Calculated properties

- Cu2ScInO4 (R-3m, rhombohedral): DFT (PBEsol) calculated electronic band gap 0.6 eV
- Fe2GaSi (P4/mmm, tetragonal): DFT (PBEsol) calculated electronic band gap 0.0 eV
- stannite-type Cu2HgGeS4, biaxially strained by -1% in the (110) plane: hybrid DFT (HSE06) calculated electronic band gap 1.2 eV; vs experiment: unstrained Cu2HgGeS4 (high-temperature orthorhombic, Pmn21): band gap 1.6 eV
- CoNiAl12 (P-1, triclinic): HSEsol calculated electronic band gap 0.0 eV
- CeNiAlSi3 (Cmcm, orthorhombic): hybrid DFT (HSE06) (remark: doubtful: it relaxed to a cell whose proportions differ from the given one's by over 8%) calculated electronic band gap 0.0 eV
- Ti3Ni4Ge2Si2 (Immm): WC calculated electronic band gap 0.0 eV
- TiAu6Zn (P4/mmm, tetragonal): DFT (r2SCAN) (remark: doubtful: it relaxed to a cell whose proportions differ from the given one's by over 8%) calculated electronic band gap 0.0 eV
- Bi2Te3 (P21/m, monoclinic): PBEsol0 calculated electronic band gap 1.9 eV; vs experiment: Bi2Te3 (R-3m): band gap 0.15 eV (0 K)